DFT results

1. amorphous HfO₂ with 6.7×10¹⁴ OH/cm², reaction Hf(NMe2)4 → HfC8H24N4(H)* (in which the surface's O-H bond parts, with what it took from the surface in brackets; Hf(NMe2)4 = tetrakis(dimethylamido)hafnium) at a full inhibitor layer of butyltrihydroxysilane (bound by Si(nBu)(OH)3 + OH* → SiC4H11O3* + H2O; 4.2 per nm²), A = 1.19 nm² per cell: rev-vdW-DF2//r²SCAN+rVV10 (remark: not checked against measurements; from a constrained structure, not a true saddle; one patch of a glass that a learned potential made; the reference layer relaxed to a lower form; the top may be a constrained point on the way into the layer) ΔE_TS (vs. separated reactants) 0.62 eV
2. a-Si₃N₄ slab terminated by NH₂ (4.3 nm⁻²) and NH (4.3 nm⁻²), reaction C4H7O2* + H2O → nPrCOOH + OH* at a full inhibitor layer of butanoic acid (bound by nPrCOOH + NH2* → C4H7O2* + NH3; 4.3 per nm²), in-plane cell area 1.16 nm², pressure of the gas 10 Pa: transition-state theory on HSE06-D3(BJ)//r²SCAN+rVV10 (remark: r2SCAN+rVV10 missed its lab check on layers' densities and losses; a higher saddle may lie on the way; a lower path may exist; an unconfirmed saddle; its edge-sharing tetrahedra may be unusually reactive; one patch of a glass that a learned potential made; the loss may only thin the layer; the slab has a lower form; with estimated vibrations) log10 of the site-normalized net reaction rate in s⁻¹ at 150 °C, with competing channels neglected -1.9, log10 of the site-normalized net reaction rate in s⁻¹ at 250 °C, with competing channels neglected -0.9, log10 of the site-normalized net reaction rate in s⁻¹ at 350 °C, with competing channels neglected -0.3, log10 of the site-normalized net reaction rate in s⁻¹ at 450 °C, with competing channels neglected 0.3
3. clean Cu(111), reaction HfCp(NMe2)3 → Hf(C5H5)(NMe2)2* + NMe2* (HfCp(NMe2)3 = (cyclopentadienyl)tris(dimethylamido)hafnium) at a full inhibitor layer of octylphosphonic acid (bound by OctPO3H2 → PC8H18O3* + ½ H2; 5.4 per nm²), in-plane cell area 1.48 nm², pressure of the gas 10 Pa: transition-state theory on r²SCAN+rVV10 (remark: not checked against measurements; a structure isn't fully relaxed; a surface atom is drawn up, over an unknown barrier; from a constrained structure, not a true saddle; its electronic state is in doubt; the final products' energy is unknown; with estimated vibrations) log10 of the site-normalized net reaction rate in s⁻¹ at 150 °C, with competing channels neglected -51.9, log10 of the site-normalized net reaction rate in s⁻¹ at 250 °C, with competing channels neglected -43.0, log10 of the site-normalized net reaction rate in s⁻¹ at 350 °C, with competing channels neglected -37.0
4. clean (100)-oriented TiN surface, tricarbonyl(trimethylenemethane)ruthenium adsorbed on a full inhibitor layer of p-toluidine (bound by toluidine → C7H8N* + ½ H2; 5.6 per nm²), A = 1.78 nm² per cell: r²SCAN+rVV10 (remark: its electronic state is in doubt) minimum O(molecule)–H(inhibitor) distance 2.61 angstrom, height of the precursor's Ru relative to the undisturbed layer's topmost non-H atom 4.0 angstrom, Bader net charge of the adsorbate -0.02 e
5. bare Ru(0001), tricarbonyl(trimethylenemethane)ruthenium adsorbed on a full inhibitor layer of butylsilane (bound by SiH3(nBu) → SiC4H10* + H2; 6.3 per nm²), less one molecule per cell,, 1.57 nm² cell, gas at 10 Pa: transition-state theory on r²SCAN+rVV10 (remark: not checked against measurements; the reference layer relaxed to a lower form; with estimated vibrations) base-10 logarithm of the equilibrium fractional coverage of the intact adsorbate at 250 °C, without reactions -10.4
6. a-SiO₂ surface covered with fluorine at 4.1 atoms/nm², reaction MoOCl4 → MoOCl3* + Cl* (opening one of the surface's Si-O bonds), in-plane cell area 1.45 nm², pressure of the gas 10 Pa: transition-state theory on r²SCAN+rVV10 (remark: this method missed its lab check on sticking probabilities; a higher saddle may lie on the way; one patch of a glass that a learned potential made; the product can fall back, so it assumes a further step that takes 1 s; the product may have a lower form; the slab has a lower form; with estimated vibrations) log10 of the site-normalized net reaction rate in s⁻¹ at 150 °C, with competing channels neglected -9.1, log10 of the site-normalized net reaction rate in s⁻¹ at 250 °C, with competing channels neglected -9.6, log10 of the site-normalized net reaction rate in s⁻¹ at 350 °C, with competing channels neglected -10.3, log10 of the site-normalized net reaction rate in s⁻¹ at 450 °C, with competing channels neglected -10.8
7. amorphous WO3 with 4.1 OH per nm² (a model of tungsten's native oxide), carrying the product of Mo(PhEt)2 → Mo(PhEt)* + PhEt, reaction Mo(PhEt)* + H2 → Mo(H2)* + PhEt, in-plane cell area 1.46 nm², pressure of the gas 10 Pa: transition-state theory on HSE06-D3(BJ)//r²SCAN+rVV10 (remark: not checked against measurements; a lower path may exist; from a constrained structure, not a true saddle; one patch of a glass that a learned potential made; the precursor's own reaction is doubtful; with estimated vibrations) Arrhenius activation energy of the reaction from the adsorbed state at 250 °C 1.36 eV, log10 of the first-order rate constant for reaction of the adsorbed species, in s⁻¹, at 250 °C -1.0, log10 of the reactive sticking coefficient at 250 °C -13.8
8. Mo(110), with half a layer of O in threefold hollows (2×1), reaction [C6H6N]* + MoO2Cl2 → Cl* + [C6H6N]MoO2Cl at a full inhibitor layer of aniline (bound by aniline → C6H6N* + ½ H2; 3.9 per nm²), less one molecule per cell,, 1.82 nm² cell, gas at 10 Pa: transition-state theory on rev-vdW-DF2//r²SCAN+rVV10 (remark: not checked against measurements; a lower path may exist; from a constrained structure, not a true saddle; the top may be a constrained point on the way into the layer; with estimated vibrations) log10 of the site-normalized net reaction rate in s⁻¹ at 250 °C, with competing channels neglected -0.8, log10 of the site-normalized net reaction rate in s⁻¹ at 400 °C, with competing channels neglected 0.2, log10 of the site-normalized net reaction rate in s⁻¹ at 550 °C, with competing channels neglected 0.2
9. amorphous MoO₃ with 4.1 OH/nm² (model of the native oxide on Mo), bis(ethylcyclopentadienyl)ruthenium adsorbed on a full inhibitor layer of butylphosphonic acid (bound by BuPO3H2 + OH* → PC4H10O3* + H2O; 3.4 per nm²), in-plane cell area 1.46 nm², pressure of the gas 10 Pa: transition-state theory on r²SCAN+rVV10 (remark: not checked against measurements; one patch of a glass that a learned potential made; with estimated vibrations) base-10 logarithm of the equilibrium fractional coverage of the intact adsorbate at 250 °C, without reactions -8.9
10. amorphous Al2O3 with 7.2 OH per nm², carrying the product of Ru(chd)(CO)3 → Ru(chd)(CO)2* + CO, reaction Ru(chd)(CO)2* + H2 → Ru(chd)(CO)2(H2) (which leaves the surface), 1.11 nm² cell: rev-vdW-DF2//r²SCAN+rVV10 (remark: not checked against measurements; one patch of a glass that a learned potential made; the saddle may be that of another motion; the slab has a lower form) activation energy E_a referenced to the adsorbed state 0.67 eV, ΔE_TS (vs. separated reactants) 0.58 eV
11. Si(100)-(2×1) with one Si–OH and one Si–H per dimer and all Si–OH sites along the same edge of the row, (cyclopentadienyl)tris(dimethylamido)hafnium adsorbed, in-plane cell area 1.18 nm², pressure of the gas 10 Pa: transition-state theory on HSE06-D3(BJ)//r²SCAN+rVV10 (remark: not checked against measurements) base-10 logarithm of the equilibrium fractional coverage of the intact adsorbate at 250 °C, without reactions -7.4
12. clean W(110), tris(methylcyclopentadienyl)yttrium adsorbed on a full inhibitor layer of (dimethylamino)trimethylsilane (bound by SiMe3(NMe2) → SiC5H14N* + ½ H2; 2.0 per nm²), less one molecule per cell,, in-plane cell area 1.48 nm², pressure of the gas 10 Pa: transition-state theory on rev-vdW-DF2//r²SCAN+rVV10 (remark: not checked against measurements; with estimated vibrations) base-10 logarithm of the equilibrium fractional coverage of the intact adsorbate at 250 °C, without reactions 0.0
13. OH-terminated 4H-SiC(0001) (one OH per surface Si atom), reaction O-H* + Hf(OtBu)4 → O-Hf(OtBu)3* + tBuOH (Hf(OtBu)4 = tetrakis(tert-butoxo)hafnium), A = 1.80 nm² per cell: rev-vdW-DF2//r²SCAN+rVV10 (remark: not checked against measurements; on the hexagonally stacked one of this polytype's two terraces) overall reaction energy, separated reactants to separated products -1.18 eV
14. bare TiSi₂(001) in the C54 phase, reaction C2H5O* → C2H4O + H* at a full inhibitor layer of ethanol (bound by EtOH → C2H5O* + H*; 5.1 per nm²), A = 1.57 nm² per cell: transition-state theory on r²SCAN+rVV10 (remark: this method missed its lab check on layers' densities and losses; a lower path may exist; the slab has a lower form; with estimated vibrations) decadic logarithm of the prefactor k_0 (in s⁻¹) for the forward step at 250 °C 12.1, lg(k_forward/s⁻¹) at 250 °C -2.9
15. Si₀.₅Ge₀.₅(100):OH,H with OH on Si and H on Ge in each dimer, alternating sides along the row, reaction Ge-H* + MoOCl4 → Ge-(MoOCl4·H)*, in-plane cell area 1.22 nm², pressure of the gas 10 Pa: transition-state theory on optB88-vdW//r²SCAN+rVV10 (remark: r2SCAN+rVV10 missed its lab check on sticking probabilities; an electron probably moves on adsorption; one random arrangement of the alloy; the product can fall back, so it assumes a further step that takes 1 s; with estimated vibrations) log10 of the site-normalized net reaction rate in s⁻¹ at 150 °C, with competing channels neglected -12.9, log10 of the site-normalized net reaction rate in s⁻¹ at 250 °C, with competing channels neglected -10.7, log10 of the site-normalized net reaction rate in s⁻¹ at 350 °C, with competing channels neglected -9.2, log10 of the site-normalized net reaction rate in s⁻¹ at 450 °C, with competing channels neglected -8.8